With HSE06, we obtain for Ti6N in P-31m (+1% biaxial strain in the (0001) plane) a density of states within about 0.2 eV of the Fermi level of 0.442 states/eV per atom, an energy relative to the unstrained cell of 3.049 meV/atom and a mean in-plane stress, positive in tension of 3.164 GPa. Calculations on Ti3Zr in Cmmm (on the lattice of Sc3Zr) with r2SCAN (remark: doubtful) yield a density of states within about 0.2 eV of the Fermi level of 1.431 states/eV per atom, a mean Fermi velocity of 2.414 10⁵ m/s, a spin polarisation near the Fermi level of 20.64 %, a largest spin moment on one atom of 1.470 μB, a Drude plasma energy (mean over directions) of 3.373 eV and a resistivity times mean free path, ρλ (mean over directions) of 12.75 10⁻¹⁶ Ω m². With LDA, we obtain for V2Pb in I4/mmm, No. 139 (at the lattice parameters of Ta2Pb) a density of states within about 0.2 eV of the Fermi level of 0.842 states/eV per atom and a mean Fermi velocity of 2.753 10⁵ m/s. Calculations on MgCuSe2 in Cm, No. 8 with vdW-DF3-opt1 yield a density of states within about 0.2 eV of the Fermi level of 0.607 states/eV per atom.